Calculated properties

Si segregated at the Σ7 (321)[-111] symmetric tilt grain boundary in fcc Cu, solute at the most compressed Cu site of the GB, 1 atom per 0.96 nm² by r2SCAN (remark: this method missed its lab check) -> energy change on moving the solute from a substitutional site in bulk Cu to the segregation site -0.39 eV
SiH2I2 adsorbed on Ru/Si-terminated CsCl-type RuSi(110) precovered with 2.1 tmm per nm², 0.97 nm² cell, tmm: trimethylenemethane by optB88-vdW//rev-vdW-DF2 (remark: the same calculation in rev-vdW-DF2 missed its lab check on clean surfaces; the surface itself rearranges; the layer rearranges into a higher form than its reference, and a lower one may exist; it may split as it lands) -> Ead (negative = bound) -1.35 eV, change in adsorption energy relative to the clean surface (positive = weaker binding) 0.38 eV
Si3N4(0001) (β phase, NH2: 6.0 nm⁻², NH: 6.0 nm⁻²), C atom (in C9H24N3Zr; bonded to 2 H, N and C; one of 3 alike) of the adsorbed product of the step N-H* + Zr(NEtMe)4 → N-Zr(NEtMe)3* + HNEtMe, coverage 0.67 × 10¹⁴ cm⁻² by PBEsol ΔSCF on r2SCAN+rVV10 geometries (remark: its lab check passed, but had no case like this; the product may have lower forms) -> C 1s binding energy (referenced to the vacuum level of the adsorbate-free surface, calibrated to one measured line) 289.44 eV
gas-phase addition Mo((CH3)3CN)2Cl2 + Si2H6 → Mo(SiH3NC(CH3)3)((CH3)3CN)(SiH3)Cl2 by transition-state theory with Eckart tunneling on r2SCAN-D4//ωB97X-D3(BJ) (remark: not checked against measurements; may be far slower at low pressure) -> log10 of the bimolecular rate constant in cm³/(molecule·s) at 100 °C (high-pressure limit) -30.7, log10 of the bimolecular rate constant in cm³/(molecule·s) at 200 °C (high-pressure limit) -27.5, log10 of the bimolecular rate constant in cm³/(molecule·s) at 300 °C (high-pressure limit) -25.4, log10 of the bimolecular rate constant in cm³/(molecule·s) at 400 °C (high-pressure limit) -23.9